Computed values

A Si atom (bonded to 1 H at 1.50 Å and 4 O at 1.69 to 1.74 Å; bonded to the added H; 5.1 Å into the amorphous SiO2 from the interface at the C face (000-1) of 4H-SiC) at interstitial H (charge -1; 4.7 Å into the amorphous SiO2 from the interface at the C face (000-1) of 4H-SiC) in a stack of SiO₂ on polar 4H-SiC surfaces was studied in DFT-HSE06 (remark: one small model of the interface), where its IAO-derived net atomic charge q(Si) in the ground state equals 1.55 e.
Within r2SCAN on r2SCAN+rVV10 geometries, a C atom (bonded to H, 2 C and Co; one of 9 alike) of intact adsorbed CoCp2 on Ru(0001) slab with an ordered (2×2) overlayer of O adatoms in threefold hcp positions (¼ monolayer) (adsorbate coverage of 0.99 per nm²) (remark: the hole is probably overscreened in this small cell) is found to have a Bader charge on core-ionised C, counting the hole's positive charge of -1.25 e and a screening electrons gained by the adsorbate with the core hole (Bader count, which overstates charge transfer) of 0.89.
Within CCSD(T)//ωB97X-D3(BJ), the gas-phase dissociation Mo(CO)2(NH3) → Mo(CO)2 + NH3 (remark: not checked against measurements; some of this molecule's thresholds have a large triples correction; a ground state's spin is unsure) is found to have a bond dissociation energy D_0 of 1.38 eV.
An ordered monolayer of the thiol C8H18S (R-SH → RS* + ½ H2, R = octyl) on uncoated TiN(100) substrate (packing density 3.2 molecules/nm², 2 per supercell) was studied in rev-vdW-DF2 (remark: this kind of calculation missed its lab check), where its adlayer thickness from the outermost atom of the uncoated surface to that of the adsorbates, disregarding hydrogen equals 8.2 Å.
Within DFT-HSE06, an H interstitial defect near the Al₂O₃–GaN(0001) interface (a-Al₂O₃ on Ga-face GaN(0001), interface 1, 3.7 Å into the a-Al₂O₃, 1 O neighbours for q = +1, 1 Al for q = -1) (remark: one site in one model) is found to have a net spin magnetic moment in charge state -1 of 0.00 μB, a d_min of the H atom (bond to Al, q = -1) of 1.686 Å and an IAO partial charge on H (charge state -1) of -0.29 e.
Within PBE0-D3(BJ)/SMD//B3LYP-D4, the aqueous cleavage of the Si-F bond of Si(SiH3)3-F (a cluster model of silicon after a halogen's etch) by water (helped by F⁻) (associative attack at 1 molar etchant, with 3 more water molecules included explicitly) (remark: this method missed its lab check; the change with temperature is unreliable) is found to have a log10 of the per-bond transition state theory rate in s⁻¹ at 80 °C in 1 M etchant of 3.3.
Within r2SCAN-D4//PBE0-D3(BJ), the gas-phase reaction TiEt4 → TiHEt3 + C2H4 (remark: not checked against measurements) is found to have a ΔH_rxn at 298 K of 141.7 kJ mol⁻¹.
Ti on Si's site next to a vacancy of C in 4H-SiC [P63mc] (on the hexagonal site of C and the quasi-cubic site of Si, net spin 1 μB at charge +1 and 0 μB at charge 0) was studied in HISS (remark: the spin is unsure; a lower electronic state was found; such values missed their lab check), where its reorganisation energy λ for q = +1, starting at the q = 0 equilibrium geometry equals 0.53 eV, its Huang–Rhys factor for lattice relaxation after the charge-state change 0 → +1, evaluated in charge state +1 equals 12, its ħω_eff, charge state q = +1, along the +1/0 configuration coordinate equals 38 meV, its reorganisation energy λ for q = 0, starting at the q = +1 equilibrium geometry equals 0.58 eV, its Huang–Rhys factor for lattice relaxation after the charge-state change +1 → 0, evaluated in charge state 0 equals 12 and its ħω_eff, charge state q = 0, along the +1/0 configuration coordinate equals 44 meV.